Computed values

At the DFT-PBEsol level, LaRh2NiB [P4/mmm] shows a volume per atom of 14.5 Å^3/atom. According to DFT-HSE06, tetragonal MoTa2V3C6 [P4mm, No. 99] has a ΔEf of -0.46 eV/atom. At the vdW-DF3-opt1 level, tetragonal niobium phosphide [I4_1md, No. 109] shows a D(E) averaged from about 0.4 eV below to about 0.4 eV above EF of 0.281 states/eV per atom. At the DFT-PBEsol level, Hf3TiIr4 [Imm2] (-1% biaxial strain in the (100) plane) shows a D(E) averaged from about 0.2 eV below to about 0.2 eV above EF of 0.708 states/eV per atom, an E_strained − E_unstrained of 4.467 meV/atom and a half-trace of the in-plane stress tensor (compression negative) of -4.139 GPa. At the vdW-DF-cx level, tetragonal WCrSr2O6 [I4/m, No. 87] (remark: doubtful: it includes the strain energy of another functional's geometry) shows a ΔEf of -2.84 eV/atom. At the DFT-HSE06 level, ZrV4W [F-43m] shows a D(E) averaged from about 0.2 eV below to about 0.2 eV above EF of 1.075 states/eV per atom, a single-crystal elastic constant C11 of 179.4 GPa, a single-crystal elastic constant C12 of 221.9 GPa and a single-crystal elastic constant C44 of 28.92 GPa. At the SevenNet-l3i5 (machine-learned potential) level, tetragonal SnZn2Ru4Ge [P4/mmm, No. 123] shows a single-crystal elastic constant C44 of 42.89 GPa, a polycrystalline Poisson's ratio ν (Hill average) of 0.404, a polycrystalline P-wave velocity of 4.847 km s⁻¹, a vt (polycrystal) of 1.943 km s⁻¹ and a Debye temperature (elastic) of 268.6 K. According to DFT-HSE06, orthorhombic ZnAg5 [Pmmm, No. 47] (remark: without LO-TO splitting) has a highest optical phonon frequency at Γ of 158 cm-1. At the DFT-PBEsol level, tetragonal ZnCoRhV [I-4m2, No. 119] (under 20 GPa) (remark: without LO-TO splitting) shows a highest optical phonon frequency at Γ of 292 cm-1. According to DFT-PBEsol, monoclinic ZnNaCsS2 [C2/c, No. 15] (remark: without LO-TO splitting) has a highest optical phonon frequency at Γ of 319 cm-1. According to rVV10, monoclinic AsSeI [P2_1/m, No. 11] has a conduction-band effective mass of 0.18 m₀. At the SOGGA level, orthorhombic Ag2K [Imma, No. 74] shows a volume per atom of 25.3 Å^3/atom. At the DFT-PBEsol level, orthorhombic SrBa2O3 [Immm, No. 71] shows a VRH shear modulus G of 42.33 GPa, a Young's modulus (Voigt–Reuss–Hill average) of 108.2 GPa, a polycrystalline Poisson's ratio ν (Hill average) of 0.278, a polycrystalline P-wave velocity of 4.849 km s⁻¹ and a vt (polycrystal) of 2.689 km s⁻¹. At the DFT-PBEsol level, trigonal Zn2HgMgS4 [P3m1, No. 156] shows a ΔEf of -0.79 eV/atom. According to rigid-ion Morse (force field), SrCaSnO4 [Pmc21] has a vt (polycrystal) of 3.280 km s⁻¹ and a Debye temperature (elastic) of 450.8 K. According to DFT (LDA), YGaI4 [C2/m] has a volume per atom of 36.9 Å^3/atom. According to PET-OMat-S (machine-learned potential), monoclinic aluminum telluride [Cc, No. 9] has a volume per atom of 33.1 Å^3/atom. At the r²SCAN+D3(BJ) level, monoclinic TiGa3AlO8 [Cm, No. 8] (under 5 GPa) shows a volume per atom of 10.4 Å^3/atom. At the DFT-PBEsol level, trigonal K3Cl2Br [P-3m1, No. 164] shows a computed minimum direct band gap of 4.573 eV. According to mBEEF, monoclinic Rb5Cs3S4 [Pm, No. 6] has a volume per atom of 39.1 Å^3/atom. At the SCAN+rVV10 level, TaRu3 [I4/mmm] shows a ΔEf of -0.15 eV/atom. According to PET-MAD-S 1.6 (machine-learned potential), chalcopyrite silver indium telluride (+2.25% uniaxial strain parallel to [110]) has a minimum optical phonon frequency ω_min at the Γ point (imaginary modes negative) of 29.68 cm-1. According to MACE-MPA-0+D3(BJ) (machine-learned potential), CuAgAl2C2O2Cl8 [P1] has a ΔEf of -1.17 eV/atom. At the DFT-PBEsol level, trigonal Mg3HgSeTe3 [P3m1, No. 156] (remark: without LO-TO splitting) shows a highest optical phonon frequency at Γ of 294 cm-1.